rev-vdW-DF2 run on (101)-oriented alpha-cristobalite SiO2 with 4.9 Q3 Si-OH surface sites per nm², band of the antisymmetric C-H stretch of CH3 bonded to Si (4 modes per cell) at the reacting site after the step O-H* + SiMe3(NC4H8) → O-SiMe2(NC4H8)* + CH4, lateral cell size 1.6 nm² (remark: not checked against measurements; the product may have lower forms) finished: IR intensity per cell from the dynamic dipole normal to the surface = 7.7 km/mol
r2SCAN+rVV10 run on Si(001)-2×1 with all other surface sites capped by H, band of the antisymmetric Si-C stretch of C bonded to four Si (mixed with the rock of SiH3 bonded to C; the higher in wavenumber of 2 such; 2 modes per cell) at the reacting site after the step Si2H6(g) → SiH3* + SiH3* (at the two atoms of one dimer (bare Si and bare C)), lateral cell size 2.4 nm² (remark: not checked against measurements; the product may have lower forms) finished: IR intensity per cell from the dynamic dipole normal to the surface = 7.9 km/mol
PBEsol run on β-Si3N4(0001) with 6.0 NH2/nm² and 6.0 NH/nm², band of the N-C stretch of CH2 bonded to C and N (mixed with the C-C stretch of CH3 bonded to C; rock of CH3 bonded to C; the lower in wavenumber of 2 such; one mode per cell) at the reacting site after the step N-H* + Hf(NEtMe)4 → N-Hf(NEtMe)3* + HNEtMe, lateral cell size 1.5 nm² (remark: not checked against measurements; the product may have lower forms; rough, from few k-points) finished: IR band intensity per simulation cell (sum over both field directions parallel to the surface) = 53 km/mol
r2SCAN+rVV10 run on hydroxylated α-Al2O3(0001) with a bridging OH density of 15.3 nm⁻², band of the Al-O stretch of OH bonded to two Al (mixed with the antisymmetric Si-C stretch of CH3 bonded to Si; 2 modes per cell) at the reacting site before the step O-H* + O-SiMe2(NMe2)* → (O)2SiMe2* + HNMe2 (earlier: SiMe2(NMe2)2 binds at O-H and loses NMe2 as HNMe2), lateral cell size 1.4 nm² (remark: not checked against measurements) finished: IR intensity per cell from the dynamic dipole normal to the surface = 27 km/mol
PBEsol run on amorphous InGaZnO4 with 6.9 OH per nm², band of the symmetric Si-C stretch of CH3 bonded to Si (one mode per cell) at the reacting site before the step O-H* + O-SiMe2(NMe2)* → (O)2SiMe2* + HNMe2 (earlier: SiMe2(NMe2)2 binds at O-H and loses NMe2 as HNMe2), 1.2 nm² cell (remark: not checked against measurements; one small patch, and a learned potential made the glass; rough, from few k-points) finished: IR band intensity per simulation cell (sum over both field directions parallel to the surface) = 53 km/mol